Calculated properties

Au₃Ge₂Sb₂ in C2/m | r2SCAN | absorption cross section per unit volume of a small sphere in water from 400 to 700 nm 12 μm²/μm³ | absorption cross section per unit volume of a small sphere in water from 700 to 1350 nm 3.6 μm²/μm³
CaIrZnGa in Amm2 | r2SCAN | absorption cross section per unit volume of a small sphere in water from 400 to 700 nm 18 μm²/μm³ | absorption cross section per unit volume of a small sphere in water from 700 to 1350 nm 5.4 μm²/μm³
Sc3RhPd2Ga3 in P-62m | r2SCAN | absorption cross section per unit volume of a small sphere in water from 400 to 700 nm 14 μm²/μm³ | absorption cross section per unit volume of a small sphere in water from 700 to 1350 nm 5.8 μm²/μm³
Pd2AgAu5 in Pbam | r2SCAN | absorption cross section per unit volume of a small sphere in water from 400 to 700 nm 20 μm²/μm³ | absorption cross section per unit volume of a small sphere in water from 700 to 1350 nm 5.5 μm²/μm³
Ti₂AlB₂ in Cmmm | r2SCAN | absorption cross section per unit volume of a small sphere in water from 400 to 700 nm 12 μm²/μm³ | absorption cross section per unit volume of a small sphere in water from 700 to 1350 nm 5.3 μm²/μm³
LaNiAgGe₂ in I4̄m2 | r2SCAN | absorption cross section per unit volume of a small sphere in water from 400 to 700 nm 17 μm²/μm³ | absorption cross section per unit volume of a small sphere in water from 700 to 1350 nm 8.7 μm²/μm³
Cu2AgZn3 in P4/mmm | r2SCAN | absorption cross section per unit volume of a small sphere in water from 400 to 700 nm 25 μm²/μm³ | absorption cross section per unit volume of a small sphere in water from 700 to 1350 nm 0.55 μm²/μm³
LuNi2O4 in Fd-3m | r2SCAN+U | absorption cross section per unit volume of a small sphere in water from 400 to 700 nm 16 μm²/μm³ | absorption cross section per unit volume of a small sphere in water from 700 to 1350 nm 13 μm²/μm³
La6As2PTe3 in C2/m | r2SCAN+rVV10 | absorption cross section per unit volume of a small sphere in water from 400 to 700 nm 7.6 μm²/μm³ | absorption cross section per unit volume of a small sphere in water from 700 to 1350 nm 17 μm²/μm³
LaHfNi₂Al₄ in Amm2 | r2SCAN | absorption cross section per unit volume of a small sphere in water from 400 to 700 nm 14 μm²/μm³ | absorption cross section per unit volume of a small sphere in water from 700 to 1350 nm 4.2 μm²/μm³
Co₆AlSi in P4/mmm | r2SCAN | absorption cross section per unit volume of a small sphere in water from 400 to 700 nm 18 μm²/μm³ | absorption cross section per unit volume of a small sphere in water from 700 to 1350 nm 6.1 μm²/μm³
PrOs2 in P63/mmc | r2SCAN | absorption cross section per unit volume of a small sphere in water from 400 to 700 nm 11 μm²/μm³ | absorption cross section per unit volume of a small sphere in water from 700 to 1350 nm 3.3 μm²/μm³